DFT results

Task: estimate the r2SCAN result for Bi2CmO4I in P4/mmm.
Answer: absolute value of eQV_zz/h at the oxygen nucleus 4.34 MHz, max. NQR freq. (O) 1.18 MHz, electric field gradient (EFG) Vzz at iodine nuclei 10.4 ×10²¹ V/m², quadrupole asymmetry parameter for iodine 0.00, absolute value of eQV_zz/h at the iodine nucleus 172 MHz and max. NQR freq. (I) 51.7 MHz